Relaxed structures from a DFT study of these cases:
- interstitial H in Ti5Si3 (P63/mcm)
- a neutral Si vacancy in Ti5Si3 (P63/mcm)
- H trapped at a vacancy of Si in Ti5Si3 (P63/mcm)
- a neutral Ti vacancy in Ti5Si3 (P63/mcm); the lowest of the inequivalent Ti sites
- H trapped at a vacancy of Ti in Ti5Si3 (P63/mcm); the lowest of the inequivalent Ti sites, H next to 5 Ti
- H migration by the interstitial mechanism in Ti5Si3 (P63/mcm)

They can include metastable forms, forms that only their symmetry keeps from distorting, and reference structures, such as a clean host or a free molecule. Many lattices were held, and may come from another functional. Learned potentials proposed many of the starting structures, and made any amorphous part.

A supercell (1 H, 54 Si and 89 Ti atoms), relaxed in r2SCAN:
144
Lattice="11.1739 -6.4512 0 0 -12.9025 0 0 0 -15.3383" pbc="T T T"
Ti 0.043 -4.264 -15.322
Ti 3.671 -2.169 -15.322
Ti 10.238 -17.732 -14.064
Si 8.906 -15.426 -14.069
Ti 6.515 -14.514 -14.057
Si 4.525 -12.908 -14.052
Ti 9.312 -12.899 -14.057
Ti 6.522 -11.296 -14.069
Si 1.455 -10.371 -14.063
Si 8.916 -10.373 -14.052
Si 5.189 -8.989 -14.076
Ti 2.796 -8.067 -14.062
Ti 5.588 -6.455 -14.062
Si 0.812 -6.448 -14.069
Si 8.254 -6.445 -14.063
Ti 2.794 -4.838 -14.077
Si 5.179 -3.927 -14.069
Ti 1.835 -12.901 -14.033
Ti 10.255 -8.04 -14.033
Si 1.465 -2.538 -13.945
Ti 3.749 -15.05 -12.769
Ti 3.722 -10.753 -12.786
Ti 11.16 -10.772 -12.769
Ti 0 -8.595 -12.784
Ti 7.452 -8.6 -12.786
Ti 7.444 -4.297 -12.784
Si 9.714 -16.825 -11.506
Si 5.996 -15.43 -11.492
Ti 8.382 -14.517 -11.506
Si 2.92 -12.903 -11.502
Ti 5.592 -12.902 -11.501
Si 10.365 -12.908 -11.492
Ti 0.931 -11.288 -11.504
Ti 8.378 -11.294 -11.501
Si 5.989 -10.374 -11.508
Si 2.266 -8.978 -11.506
Si 9.714 -8.98 -11.502
Ti 4.657 -8.065 -11.513
Si 6.642 -6.452 -11.506
Ti 1.863 -6.447 -11.499
Ti 9.311 -6.45 -11.504
Ti 4.652 -4.837 -11.499
Si 2.256 -3.908 -11.528
Ti 0.928 -1.608 -11.454
Ti 3.727 -10.752 -10.227
Ti 0.002 -8.604 -10.226
Ti 7.448 -8.604 -10.227
Ti 0.002 -4.302 -10.221
Ti 7.451 -4.304 -10.226
Ti 3.725 -2.152 -10.22
Ti 10.246 -17.745 -8.945
Si 8.912 -15.436 -8.947
Ti 6.522 -14.518 -8.945
Ti 1.867 -12.903 -8.946
Si 4.535 -12.902 -8.948
Ti 9.312 -12.907 -8.945
Ti 6.517 -11.288 -8.945
Si 1.461 -10.377 -8.949
Si 8.906 -10.378 -8.948
Si 5.184 -8.979 -8.948
Ti 2.793 -8.066 -8.945
Ti 10.241 -8.069 -8.946
Si 0.807 -6.453 -8.947
Ti 5.589 -6.452 -8.945
Si 8.256 -6.454 -8.949
Ti 2.796 -4.842 -8.945
Si 5.185 -3.925 -8.947
Si 1.46 -2.529 -8.95
Ti 3.726 -10.752 -7.667
Ti 0.003 -8.605 -7.668
Ti 7.449 -8.603 -7.667
Ti 0.002 -4.3 -7.674
Ti 7.451 -4.305 -7.668
Ti 3.723 -2.152 -7.674
Si 9.714 -16.825 -6.387
Si 5.994 -15.43 -6.402
Ti 8.38 -14.515 -6.39
Si 2.919 -12.903 -6.393
Ti 5.592 -12.902 -6.396
Si 10.366 -12.906 -6.402
Ti 0.931 -11.286 -6.395
Ti 8.377 -11.294 -6.396
Si 5.989 -10.373 -6.386
Si 2.266 -8.978 -6.384
Si 9.715 -8.979 -6.393
Ti 4.656 -8.065 -6.386
Si 6.643 -6.452 -6.384
Ti 1.864 -6.447 -6.396
Ti 9.309 -6.45 -6.395
Ti 4.652 -4.838 -6.396
Si 2.257 -3.909 -6.365
Ti 0.93 -1.611 -6.446
Ti 7.445 -17.197 -5.11
Ti 3.745 -15.047 -5.123
Ti 11.171 -15.046 -5.11
Ti 3.722 -10.756 -5.108
Ti 11.159 -10.767 -5.123
Ti 7.454 -8.602 -5.108
Ti 1.838 -12.898 -3.864
Ti 10.251 -8.041 -3.864
Si 1.463 -2.533 -3.947
Ti 10.24 -17.736 -3.832
Si 8.906 -15.426 -3.826
Ti 6.515 -14.515 -3.84
Si 4.527 -12.908 -3.841
Ti 9.313 -12.9 -3.84
Ti 6.521 -11.295 -3.825
Si 1.462 -10.359 -3.842
Si 8.915 -10.374 -3.841
Si 5.189 -8.988 -3.822
Ti 2.798 -8.063 -3.834
Ti 5.584 -6.454 -3.834
Si 0.811 -6.447 -3.826
Si 8.24 -6.445 -3.841
Ti 2.792 -4.835 -3.817
Si 5.178 -3.925 -3.826
H 11.099 -19.227 -2.768
Ti 7.445 -17.198 -2.555
Ti 11.172 -15.047 -2.555
Ti 3.713 -10.78 -2.551
Ti 7.48 -8.606 -2.551
Ti 0.04 -4.263 -2.572
Ti 3.672 -2.167 -2.572
Si 9.696 -16.794 -1.271
Si 5.962 -15.427 -1.278
Ti 8.361 -14.481 -1.277
Si 2.858 -12.96 -1.276
Ti 5.563 -12.899 -1.277
Si 10.379 -12.877 -1.278
Ti 0.916 -11.273 -1.27
Ti 8.39 -11.267 -1.277
Si 5.988 -10.372 -1.277
Si 2.265 -8.995 -1.282
Si 9.795 -8.956 -1.276
Ti 4.657 -8.066 -1.277
Ti 1.873 -6.473 -1.277
Si 6.657 -6.459 -1.282
Ti 9.305 -6.429 -1.27
Ti 4.67 -4.859 -1.277
Si 2.302 -3.986 -1.279
Ti 3.71 -10.781 -0.007
Ti 0.001 -8.597 -0.004
Ti 7.481 -8.603 -0.007
Ti 7.445 -4.299 -0.004
